Simulation summary

Cd2SnO4 in Pbam, +2.25% uniaxial strain along [001] by r2SCAN -> d_max from O to its first coordination shell 2.442 Å, ⟨ε⊥⟩ -0.691 %
Ru2CuPtO8 in Immm by r2SCAN -> d_max from O to its first coordination shell 2.025 Å
In2Ti2O7 in C2/m, -2% biaxial strain in the (001) plane by HSE06 -> d_max from O to its first coordination shell 1.882 Å, lattice strain perpendicular to the (001) planes 2.217 %
AsOF in Pna21, +3% uniaxial strain along [001] by r²SCAN+D3(BJ) -> d_max from O to its first coordination shell 1.801 Å, ⟨ε⊥⟩ -0.825 %
Sn3O4 in P21/c, +2% [001] uniaxial strain by r²SCAN+rVV10 -> d_max from O to its first coordination shell 2.114 Å, ⟨ε⊥⟩ -0.796 %
Ge2N2O in Cmc21, +3% [010] uniaxial strain by r2SCAN -> d_max from O to its first coordination shell 1.758 Å, ⟨ε⊥⟩ -0.457 %
alpha-AuO2F6, at 4 GPa by r²SCAN+D3(BJ) -> d_max from O to its first coordination shell 1.134 Å, change in cell volume -12.15 %
Sr2Ta2O7 in Cmcm, at 15 GPa by r2SCAN -> d_max from O to its first coordination shell 2.107 Å, change in cell volume -10.11 %
Li3TaO4 in C2/m, biaxial ε∥ = +2%, (001) plane by r2SCAN -> d_max from O to its first coordination shell 2.470 Å, lattice strain perpendicular to the (001) planes -0.898 %
Ta2O5 in Pmmn, -1% [001] uniaxial strain by r2SCAN -> d_max from O to its first coordination shell 2.207 Å, ⟨ε⊥⟩ 0.173 %
TeO2 in Fdd2, at 5 GPa by HSE06 -> d_max from O to its first coordination shell 2.094 Å, change in cell volume -11.46 %
CN2OS2 in P212121, at 1 GPa by r²SCAN+D3(BJ) -> d_max from O to its first coordination shell 1.466 Å, change in cell volume -7.163 %
monoclinic ZnMoO4, +1.5% [001] uniaxial strain by HSE06 -> d_max from O to its first coordination shell 2.177 Å, ⟨ε⊥⟩ -0.607 %
HfSnO4 in C2/c, biaxial ε∥ = -0.75%, (100) plane by r2SCAN -> d_max from O to its first coordination shell 2.212 Å, lattice strain perpendicular to the (100) planes 0.423 %
Na3LiSr2O4 in Cm, biaxial ε∥ = +1%, (100) plane by r2SCAN -> d_max from O to its first coordination shell 2.644 Å, lattice strain perpendicular to the (100) planes -0.978 %
m-HfO2, +2% [001] uniaxial strain by r2SCAN -> d_max from O to its first coordination shell 2.267 Å, ⟨ε⊥⟩ -0.472 %
AgNCO in Cmcm, biaxial ε∥ = -2%, (100) plane by r²SCAN+D3(BJ) -> d_max from O to its first coordination shell 1.230 Å
GeO in Imm2, at 1 GPa by r²SCAN+rVV10 -> d_max from O to its first coordination shell 1.947 Å
Ta6O in C2/m, at 10 GPa by r2SCAN -> d_max from O to its first coordination shell 2.228 Å, change in cell volume -3.956 %
Sr2MnO3 in Immm by r2SCAN -> d_max from O to its first coordination shell 1.958 Å